Q: What does r²SCAN+rVV10 give for ordered W<sub>0.25</sub>Mo<sub>0.75</sub>Se<sub>1.75</sub>Te<sub>0.25</sub> [P3m1] (remark: doubtful: it includes the strain energy of another functional's geometry)?
A: The formation energy per atom is -0.64 eV atom⁻¹.